[r2SCAN] Ni7Ca3B2 (R-3m, no. 166), (0001) face, top layer Ca, then 3 Ni: work function Φ = 1.9 eV
[r2SCAN+U+rVV10] C20H28CoNa2O26 (P-1, no. 2), (111) face, top layer HO3, then CH5O: shift of the outer H atoms toward the vacuum, relative to the slab midplane = -0.10 Å
[r2SCAN with HSE06 band edges] Y3ONS2 (C2/m, no. 12), H_i defect, in the growth that favours it most: formation energy (E_F = E_g/2) = 0.34 eV
[r2SCAN] BeO (P63mc, no. 186), Ti diffusing interstitially, wurtzite, q=+4 (remark: In r2SCAN another form that isn't compact lies up to 0.1 eV below the one that the barrier counts from): migration barrier in the (0 0 1) plane = 2.04 eV, upper bound on the 3D migration barrier = 2.20 eV
[r2SCAN+U] VTiO4 (C2/m, no. 12), (110) face, top layer O, then O and V, from the bulk band edges: electron affinity χ = 4.7 eV
[HSE06] α-quartz GeO2, Si_Ge–Va_Ge pair (remark: Si_Ge–v_Ge(0) has rearranged away from the named sites; the host may rearrange around Si_Ge–v_Ge(0); Si_Ge–v_Ge can rearrange into a lower defect; v_Ge can rearrange into a lower defect): binding energy of the complex (positive means attraction) for Fermi level at the host's own trapped hole's level = 0.32 eV, binding energy of the complex (positive means attraction) for Fermi level in the middle of the gap = 0.32 eV, binding energy of the complex (positive means attraction) for neutral defects = 0.32 eV
[r2SCAN] SiO2, Va_O× defect, α-quartz, q=0 (remark: this method missed its lab check): formation energy referenced to half an isolated O2 molecule = 5.63 eV
[HSE06] GaAs, Cu_Ga–N_As pair (remark: another spin is within 0.1 eV): net spin moment at charge 0 = 2 μ_B
[r2SCAN+U] Sr2V0.125Sn0.875O4 (I4/mmm, no. 139), random alloy: energy of mixing = -0.3 meV atom⁻¹, interaction parameter Ω = -0.018 eV per shared site, net spin magnetization = 0.00 μ_B/atom, D_calc = 5.65 g cm⁻³, volume in excess of the Vegard's law prediction = 0.2 %
[r2SCAN with HSE06 band edges] monoclinic perovskite ScBiO3, Zr_Sc defect, site 4e at 0 0.25 0.25: number of unpaired electrons in the +1 charge state = 0.00, number of unpaired electrons in the 0 charge state = 1, number of unpaired electrons in the -1 charge state = 0.00
[r2SCAN with HSE06 band edges] InF3 (R-3c, no. 167), Al_In defect, in the growth that favours it most: formation energy (E_F = E_g/2) = 0.14 eV
[HSE06] TmTaO4 (P2/c), (001) surface, ending in half a plane of O over O, from the bulk band edges (remark: 4f levels left out): valence band maximum below the vacuum level = 8.8 eV
[r2SCAN with HSE06 band edges] Al2Ca3O6 (I4/mmm, no. 139), Va_Al defect: zero-phonon energy for electron capture at a centre of charge -2 = 2.82 eV, reorganisation energy λ for electron capture by a centre of charge -2 = 1.34 eV, ⟨ħω⟩ (e⁻ capture, initial q = -2) = 67 meV, lower bound on the Huang–Rhys factor S for electron capture in charge state -2 = 20.0, classical energy barrier to non-radiative electron capture by the defect in charge state -2 = 0.41 eV, free-to-bound emission peak (radiative electron capture, initial q = -2) = 1.48 eV
[HSE06] wurtzite CdSe (P63mc), As on Se's site: (0/1-) charge transition level above the VBM = 0.65 eV, (0/1-) charge transition level below the CBM = 0.93 eV; vs experiment: CdSe (P63mc): defect level above the valence band 750 meV (for As, acceptor)
[HSE06] theta-Al2O3 (C2/m), Ga on Al's site next to Ga on Al's site: net spin moment at charge 0 = 0 μ_B
[r2SCAN with HSE06 band edges] In3(PO4)2 (I-43d), interstitial H, in the growth that favours it most: formation energy at the VBM for charge state +1 = -1.21 eV, formation energy at the VBM for charge state -1 = 5.55 eV